{"formula": "Cs2LiSbI4Br2", "sg": "Pm, #6", "xc": "PET-OMat-S (machine-learned potential)", "remark": "doubtful: the cell and its end members may not have kept one structure", "mixing energy relative to Cs2LiSbBr6 and Cs2LiSbI6 in the Amm2 structure [meV atom⁻¹]": -3.750}